First-principles data

| compound | symmetry | case | functional | remark | atomic volume [A^3/atom] |
|---|---|---|---|---|---|
| Y4AsN3 | Pm-3m | - | HSE12 | - | 17.3 |
| niobium copper germanide Nb2CuGe | P4/mmm | - | MACE-MPA-0 (machine-learned potential) | - | 15.6 |
| BeCd3SeTe3 | Pmm2 | - | LDA | - | 28.1 |
| D03-ordered triiron aluminide | - | (111) plane strained biaxially by +3.6% | r2SCAN | - | 12.8 |
| ZrPbS3Se | Cmc21 | - | PET-OMat-S+D3(BJ) (machine-learned potential) | - | 23.8 |
| cesium copper carbide CsCuC2 | P4/mmm | - | SevenNet-l3i5 (machine-learned potential) | - | 28.5 |
| intermetallic Sc6Ni2PdZn3 | Cmmm | - | BEEF-vdW | - | 17.9 |
| LaZnAsO | R-3m | - | SevenNet-0 (machine-learned potential) | - | 19.9 |
| Bi2OS2 | P4/nmm | (001) plane strained biaxially by +2% | r²SCAN+D3(BJ) | - | 22.2 |
| intermetallic ScNbRh4 | F-43m | - | r²SCAN+rVV10 | - | 15.7 |
| magnesium manganese oxide MgMn2O8 | P-3m1 | - | optB88-vdW | - | 13.3 |
| KGeH3 | P21/m | - | SG4 | - | 16.1 |
| barium iron lead oxide Ba3Fe2PbO9 | P-3m1 | - | HSE12s | not the ground state | 13.2 |
| intermetallic Ti3Nb3Ir2 | Pmm2 | - | SevenNet-0 (machine-learned potential) | - | 16.6 |
| SnPbSi2O8 | Cmm2 | - | PET-OMAD-S (machine-learned potential) | - | 10.3 |
| yttrium platinum arsenide YPtAs | P63mc | - | TPSS | - | 20.2 |